According to r²SCAN+rVV10, I222 Ag2BaSnS4(100) on R-3m KPrS2(0001) has a work per unit area to separate the interface into two free surfaces of 0.23 J/m2, a d_min (film–substrate) of 3.23 Å and a dipole potential step across the interface of 1.60 eV.

According to r²SCAN+rVV10, CoGe(100)/HfSe2(0001) (remark: this method failed a lab check: work of separation) has a work per unit area to separate the interface into two free surfaces of 0.54 J/m2.

According to HSE06 hybrid DFT, O as an interstitial at the interface of NiSi(212) on Si(001) (1.69×10¹⁴ per cm²) (remark: another sort of site lies lower; an idealized interface; the same calculation in r2SCAN failed its lab check) has a Schottky barrier height change for electrons relative to the clean interface of -0.05 eV.

According to r2SCAN meta-GGA, amorphous Ho2O3 on monolayer MoS2 (remark: a learned potential made the glass; this method failed its lab check) has a ρ (insulator) of 8.359 g/cc and an electronic contribution to the insulator's dielectric constant of 3.783.

According to r²SCAN+rVV10 with HSE06 band edges, Sr2In2O5(100)/orthorhombic SrZrO3(010) has a ΔE_v (film relative to the substrate) of -0.40 eV and a ΔE_c (film relative to the substrate) of -3.40 eV.

According to dielectric-dependent PBE0, a film of a-Ta0.7Pr0.3O2.2 on GaN (remark: a learned potential made the glass; 4f levels left out) has a calculated E_g (insulator) of 5.648 eV.

At the r2SCAN meta-GGA level, a Pt2Ga3 contact on ZnO(10-10) shows an interfacial energy γ of 0.87 J/m2.

According to r²SCAN+rVV10, TiH2(101)/MgTe(11-20) has a d_min (film–substrate) of 2.00 Å and a dipole potential step across the interface of -0.13 eV.

At the r²SCAN+rVV10 with HSE06 band edges level, MgGeAs2(110)/AgInS2(110) (remark: not checked against measurements) shows a ΔE_v (film relative to the substrate) of 0.67 eV and a ΔE_c (film relative to the substrate) of 0.73 eV.

At the r²SCAN with HSE06 band edges level, a Ni2B contact on O-terminated diamond(100) (remark: this method failed its lab check) shows an n-type Schottky barrier height of 2.68 eV and a p-type Schottky barrier height of 2.61 eV.

According to r²SCAN+rVV10, Pnma Co2Si(101) on R-3 Zn2SiO4(21-31) has a d_min (film–substrate) of 1.72 Å and a dipole potential step across the interface of 0.11 eV.

At the r2SCAN meta-GGA level, crystalline Mo3TiC4 on an a-ZrO2 substrate, interfacial oxygen 2 nm⁻² (remark: a learned potential made the glass) shows a work function of the separated electrode of 5.265 eV and a work per unit area to separate the interface without relaxation of 2.663 J/m2.

At the r2SCAN meta-GGA level, the Ag host with Pb solute at T = 650 K shows a free energy of grain boundary segregation of -0.292 eV, an E_seg at the most stable site of -0.535 eV and a volume increase per atom of solute in solid solution of 10.377 Å^3.

According to r2SCAN meta-GGA, a film of a-Ga0.8Nb0.2O1.7 on GaN (remark: a learned potential made the glass) has a ρ (insulator) of 4.458 g/cc and an electronic contribution to the insulator's dielectric constant of 3.368.

According to r2SCAN meta-GGA, a Cr3Ga contact on BP(001) has an interfacial energy γ of 1.94 J/m2.

At the HSE06 hybrid DFT level, Pt(001) contact on GaN(0001) with Ga replaced by Mg at the interface (1.42×10¹⁴ per cm²) (remark: the reference site may not be converged; a lone dopant may differ; an idealized interface; the same calculation in r2SCAN failed its lab check on Si and Ge) shows an interface segregation energy with respect to a bulk-like site in GaN of -0.96 eV.

According to r²SCAN+rVV10, Pa-3 CuS2(110) on P42/mnm SnO2(100) has a d_min (film–substrate) of 2.05 Å and a dipole potential step across the interface of -0.88 eV.

At the r²SCAN+rVV10 with HSE06 band edges level, P4/nmm LaCuOS(001) on P4/nmm BaHBr(001) shows a ΔE_v (film relative to the substrate) of 1.61 eV and a ΔE_c (film relative to the substrate) of 0.38 eV.

According to r²SCAN+rVV10, LaRhO3(100)/BiFeO3(11-20) has a work per unit area to separate the interface into two free surfaces of 3.07 J/m2, a d_min (film–substrate) of 1.94 Å and a dipole potential step across the interface of -0.27 eV.

At the r²SCAN+rVV10 level, the Cr(110)/TaSi2(11−21) (C40 type) interface shows an interfacial separation of 1.92 Å.

At the r²SCAN+rVV10 level, the Sr(111)/La2O3(0001) (A-type sesquioxide type) interface (remark: this method failed a lab check: a work of adhesion's change between two substrates) shows a reversible work per unit area to separate the interface into two free surfaces of 0.63 J/m2 and an adhesion energy W_ad (capped at twice the metal's surface energy) of 0.63 J/m2.

At the r²SCAN+rVV10 level, IrGe(001)/BAs(110) shows a d_min (film–substrate) of 2.03 Å and a dipole potential step across the interface of -0.46 eV.

At the r2SCAN meta-GGA level, an interfacial Cd impurity occupying the Al, Ga or In site in the In0.5Al0.5As-on-In0.5Ga0.5As(001) heterostructure (1.44×10¹⁴ per cm²) shows an interface segregation energy with respect to a bulk-like site in In0.5Ga0.5As of 0.02 eV, an interface segregation energy with respect to a bulk-like site in In0.5Al0.5As of -0.11 eV and an energy change on moving the impurity from the interior of In0.5Ga0.5As to the interior of In0.5Al0.5As of 0.14 eV.

At the r²SCAN+rVV10 with HSE06 band edges level, Rb2PtCl6(110)/RbAu(110) shows a ΔE_v (film relative to the substrate) of -2.26 eV and a ΔE_c (film relative to the substrate) of 0.57 eV.